{"formula": "beta-trisilicon tetranitride", "case": "C(Si)–Mg(Si) center, charge -2, atom: C with 3 N at 1.32 to 1.43 Å, part of the defect", "xc": "r²SCAN ΔSCF", "remark": "such values missed their lab check; less sure, as charge may have moved towards the hole", "C 1s XPS chemical shift vs. C on the Si site (q = 0) [eV]": -1.83, "final-state relaxation contribution to the C 1s BE shift (reference: C on the Si sublattice at charge 0) [eV]": 0.04}
{"formula": "gaseous Ti(tBu)Cl3", "case": "name: (tert-butyl)trichlorotitanium", "xc": "ωB97M-V//ωB97X-D3(BJ)", "Ti 3d weight in the excess-electron MO of the relaxed anion [%]": 80, "Cl 3p weight in the excess-electron MO of the relaxed anion [%]": 12, "excess-electron orbital weight outside the occupied free-atom shells (relaxed anion) [%]": 7, "excess-electron orbital RMS radius (optimised anion) [Å]": 1.2}
{"formula": "a-InGaZnO (In:Ga:Zn = 10:1:1)", "case": "In atom (bonded to 7 O at 2.17 to 2.44 Å), defect-free quenched configuration #3", "xc": "r²SCAN", "remark": "such values missed their lab check, which had only other elements; a learned potential made the glass", "¹¹⁵In quadrupolar coupling constant C_Q [MHz]": -119, "electric-field-gradient (EFG) asymmetry η": 0.17}
{"formula": "a-InGaZnO (In:Ga:Zn = 5:1:3)", "case": "O atom (bonded to 2 In and 2 Zn; 2.93 Å from the defect) at interstitial H (charge +1; as a hydroxyl; nearest metals Zn at 2.3 Å, In at 2.6 Å, In at 2.7 Å, In at 2.8 Å and In at 2.9 Å)", "xc": "r²SCAN", "remark": "not checked against measurements; a learned potential made the glass; without the cell's charged background, about 0.2 eV higher per unit of positive charge; with the core hole its sign may differ", "initial-state ΔBE(O 1s) vs. the O mean in the defect-free film [eV]": -0.01, "initial-state O 1s core-level shift (CLS) from the same atom's binding energy in the pristine structure [eV]": -0.19}
{"formula": "gas-phase DEA reaction ZnFI + e⁻ → ZnF⁻ + I", "xc": "CCSD(T)//ωB97X-D3(BJ)", "remark": "not checked against measurements", "0 K thermochemical threshold energy [eV]": 1.33}
{"formula": "ZrN", "sg": "Fm-3m", "case": "randomly placed Al atoms on Zr sites, 2.9 per 100 lattice sites, or 6% of the Zr sites", "xc": "GGA-PBEsol", "electronic density of states at the Fermi energy, N(E_F) [states/(eV atom)]": 0.33}
{"formula": "Br⁻ production by DEA to gas-phase GaHBr2 with GaHBr as the neutral fragment", "xc": "PBE0-D3(BJ)//ωB97X-D3(BJ)", "remark": "not checked against measurements", "0 K thermochemical threshold energy [eV]": 0.43}
{"formula": "CuAu-ordered GaAlAs2", "sg": "P-4m2", "case": "Ta on Ga's site, an ordered alloy, in the growth that favours it most, with chemical potentials relative to the elements of -0.93 eV for Ta and -0.57 eV for Ga", "xc": "r²SCAN with HSE06 band edges", "remark": "not checked against measurements", "E_form at the VBM (q = +2) [eV]": 1.53, "E_form at the VBM (q = +1) [eV]": 1.87, "E_form at the VBM (q = 0) [eV]": 2.72, "defect formation energy with E_F halfway between the VBM and CBM [eV]": 2.72}
{"formula": "elementary step CH2CCHCCH* → CH2CCHCC* + H* at the Al/Ni-terminated (110) surface of NiAl", "xc": "harmonic transition-state theory on RPBE//rev-vdW-DF2", "log10(k_1/s⁻¹), forward step, T = 200 °C": 3.4, "log10(k_1/s⁻¹), forward step, T = 300 °C": 5.1, "log10(k_1/s⁻¹), forward step, T = 400 °C": 6.3, "300 °C reverse rate constant per site at unit coverages, log10(k/s⁻¹)": 6.6, "log10 of the reaction probability per incident gas molecule at 300 °C": -1.7}
{"formula": "α-cristobalite SiO2(101) with 4.9 single silanols per nm²", "case": "reaction O-AlBr2* + H → O-AlBr* + HBr (ligand's removal by a hydrogen atom; following O-H* + AlBr3 → O-AlBr2* + HBr; the grafted Al is bonded to one O and one OH of the surface), 1.63 nm² cell", "xc": "r²SCAN+rVV10", "remark": "so low a frequency is only rough", "lower bound on the imaginary barrier frequency ω‡ [cm⁻¹]": 43}
{"formula": "surface reaction IrCl2(ads) + H(ads) → IrCl(ads) + HCl(ads) on Si-terminated IrSi(011) (lattice parameters b < a < c)", "xc": "harmonic transition-state theory on optB88-vdW//rev-vdW-DF2", "remark": "the same calculation in rev-vdW-DF2 missed its lab check on barriers", "log10 of the forward rate constant in s⁻¹ at 200 °C, per site at unit coverages": 2.8, "log10 of the forward rate constant in s⁻¹ at 300 °C, per site at unit coverages": 4.6, "log10 of the forward rate constant in s⁻¹ at 400 °C, per site at unit coverages": 6.0, "300 °C reverse rate constant per site at unit coverages, log10(k/s⁻¹)": 9.6}
{"formula": "Gd-doped antipolar orthorhombic Pbca ZrO2 with 6.25% Gd on the cation sites and 1.56% charge-compensating O vacancies on the O sites", "case": "ε_xx = ε_yy = +1% referred to the polar phase's (111) plane, this phase's own lowest-energy orientation, one SQS realization, Zr30Gd2O63", "xc": "r²SCAN+rVV10", "effective coordination of Gd atoms": 6.5, "mean bond length around Gd [Å]": 2.307, "effective coordination of Zr atoms": 6.7, "mean bond length around Zr [Å]": 2.154, "effective coordination of O atoms": 3.4, "mean bond length around O [Å]": 2.158}